First-principles data

## chromium titanium hafnium nitride (CrTiHfN3) (P3m1, #156), (11-20) surface plane, 6.1 Å film
DFT-HSE06 results
remark: not the ground state; doubtful: the cells may be in different spin or electronic states, so their differences needn't come from the stated change
net moment: 0.34 μB/atom

## LiMoOsAl (F-43m)
DFT-PBEsol results
lowest optical phonon at the zone centre (negative if imaginary): 192.1 cm⁻¹

## CoNi2Si3 (P21/m)
DFT-PBEsol results
volume: 11.2 Å³/atom

## sodium chromium oxide (Na2CrO4) (I-42m, #121), neutral vacant Na site, 28-atom cell
DFT-r2SCAN results
net spin moment of the cell: 1 μB
largest spin moment on one atom: 0.098 μB

## calcium scandium nickel oxide (CaSc4NiO8) (R3m, #160)
EV93 results
largest spin moment on one atom: 1.587 μB

## ScCuSnSe2Te (Cmcm, #63), In substituting for Sn, 1 in 6
BEEF-vdW results
density of states within about 0.4 eV of the Fermi level: 0.179 states/eV per atom

## In2SeS, neutral In vacancy (next to 1 In, 2 S and 1 Se) in a sheet, 32-atom cell
DFT-HSE06 results
remark: doubtful
electron affinity: 6.35 eV

## silver tin selenide (AgSn4Se5) (I4/m, #87)
DFT-PBEsol results
energy of formation: -0.37 eV/atom

## Ag2SbF8 (C2/m, #12)
DFT-HSE06 results
density of states within about 0.4 eV of the Fermi level: 0.171 states/eV per atom

## zirconium cobalt germanide (ZrCoGe) (Pnma, #62), (100) surface plane, 13.0 Å film
DFT-HSE06 results
remark: doubtful: it includes the strain energy of another functional's geometry
surface energy: 2.21 J/m2

## lanthanum platinum indium germanide (La2Pt3InGe4) (P-4m2, #115), neutral vacant Ge site (site 3 of 3), 30-atom cell
rev-vdW-DF2 results
density of states within about 0.4 eV of the Fermi level: 0.410 states/eV per atom

## Y2V2O7 (C2/m), (110) surface, 16.0 Å film
r²SCAN+D3(BJ) results
largest spin moment on one atom: 1.270 μB

## Y3Pd2Mg (P4/mmm)
DFT (LDA) results
density of states within about 0.4 eV of the Fermi level: 0.767 states/eV per atom

## Ba5V5O14 (P-3m1), Zr substituting for V (site 2 of 3), 1 in 5
DFT-PBEsol results
remark: doubtful
substitution energy: -1.58 eV

## PdF2 (Pa-3), Al substituting for Pd, 1 in 8
DFT-r2SCAN results
substitution energy: -8.45 eV

## bismuth telluride (BiTe2) (C2/m, #12), nanosheet, 1 layer
HISS results
mean electron mass: 0.19 m_e

## zirconium tantalum nickel silicide (ZrTaNi4Si4) (Cmmm, #65)
SG4 results
density of states within about 0.4 eV of the Fermi level: 0.569 states/eV per atom
shear modulus (Hill average): 87.54 GPa
Young's modulus (Hill average): 229.4 GPa
highest zone-centre vibration of the computed cell: 541.8 cm⁻¹
energy of mixing from TaNi2Si2 and ZrNi2Si2 in the I4/mmm structure: 5.304 meV/atom
Poisson's ratio (Hill average): 0.310

## Zr4PdAu intermetallic (P4/mmm, #123), neutral Au-on-Zr antisite (14-fold site), 24-atom cell
DFT-r2SCAN results
density of states within about 0.4 eV of the Fermi level: 0.757 states/eV per atom

## Fe2PdNi (I4/mmm), (100) surface, 3.6 Å film
DFT-HSE06 results
remark: doubtful: it includes the strain energy of another functional's geometry
surface energy: 1.75 J/m2

## CdCoC2O6 (R-3), neutral C-on-Cd antisite, 40-atom cell
DFT-HSE06 results
mean outward shift of the defect site's first shell of neighbours: -0.057 Å
largest shift of a host atom: 0.759 Å

## lithium barium niobium oxide (LiBaNb2O6) (P4/mmm, #123)
DFT-PBEsol results
density of states within about 0.4 eV of the Fermi level: 0.172 states/eV per atom

## Pt2GeSi2(010) (P21/m, #11), 3.6 Å film
DFT-r2SCAN results
remark: doubtful: it includes the strain energy of another functional's geometry
surface energy: 1.05 J/m2

## Y6Rh5Cu intermetallic (Cmmm, #65), (010) surface plane, 21.5 Å film
HISS results
calculated band gap: 0.00 eV

## hafnium silicide (Hf2Si) (I4/mcm, #140), Rh substituting for Si, 1 in 8
BLYP results
density of states within about 0.4 eV of the Fermi level: 0.677 states/eV per atom

## ordered K1.5Na0.5CuP (Pm, #6)
TASK results
calculated widest gap near the Fermi level: 1.648 eV
calculated gap between filled and empty levels: 1.648 eV

## AgGeSeS2 (C2/m, #12), nanosheet, 2 layers
DFT-r2SCAN results
density of states within about 0.2 eV of the Fermi level: 0.596 states/eV per atom

## Sr2Ag3ZnAl4 intermetallic (P-4m2, #115)
DFT (LDA) results
density of states within about 0.4 eV of the Fermi level: 0.471 states/eV per atom

## Sn3Ge6Si (Cm), Al substituting for Sn (site 1 of 3), 1 in 9
DFT-r2SCAN results
substitution energy: 0.07 eV

## uranium rhenium boride (UReB4) (Cmmm, #65), Hf substituting for U, 1 in 4
r²SCAN+SOC results
remark: doubtful: it includes the strain energy of another functional's geometry
substitution energy: 0.21 eV

## MgCd2Zn3Te6 (Pmm2), neutral Te vacancy (site 4 of 6), 24-atom cell, from the pure elements
PET-OMat-S (machine-learned potential) results
defect formation energy: 2.90 eV

## Ti5Au2Al intermetallic (I4/mmm, #139), (100) surface plane, 8.0 Å film
DFT-r2SCAN results
work function: 4.07 eV

## cubic BaZrO3 (Pm-3m), neutral O interstitial, 40-atom cell
DFT-r2SCAN results
largest shift of a host atom: 0.713 Å